PdMg2H4 in I4/mmm; PET-MAD-S 1.6 (machine-learned potential); min. optical phonon freq. at Γ (imag. as negative): 134.2 cm⁻¹
ZrHf2Ba3O9 in Cmmm; PBEsol; min. optical phonon freq. at Γ (imag. as negative): 75.18 cm⁻¹; average ε_∞: 4.821; n_∞ (orientational average): 2.196
Nb3Ta2Ti in P4/mmm; HSE06; min. optical phonon freq. at Γ (imag. as negative): 47.12 cm⁻¹
MnCr2 in Cmcm, biaxially strained by -0.8% in the (010) plane; r2SCAN; min. optical phonon freq. at Γ (imag. as negative): 145.2 cm⁻¹
InBiSb2S6 in Cm, at a pressure of 4 GPa; PET-OMat-S+D3(BJ) (machine-learned potential); min. optical phonon freq. at Γ (imag. as negative): 50.18 cm⁻¹
SrCu2Te2 in I4/mmm, +2.4% uniaxial strain along [100]; PET-MAD-S 1.6+D3(BJ) (machine-learned potential); min. optical phonon freq. at Γ (imag. as negative): 40.95 cm⁻¹
ordered Mg0.25Hg0.75O in Cmmm; PBEsol; min. optical phonon freq. at Γ (imag. as negative): -199.9 cm⁻¹
GaPd3Mg2 in P-3m1; PET-OMAD-S (machine-learned potential); min. optical phonon freq. at Γ (imag. as negative): 92.17 cm⁻¹